the second transition state in the aqueous oxidation of the Ga-As bond of Ga(OH)2(H2O)-AsH2 (a cluster model of GaAs) by H2O2 (1 further explicit water, etchant at 1 mol/L, multistep oxidation; at this point: 3 H transfers) was studied in B3LYP-D4/C-PCM, where its Ga-As bond distance (bond to the leaving group) equals 2.449 Å and its magnitude of the imaginary wavenumber equals 1092 cm⁻¹.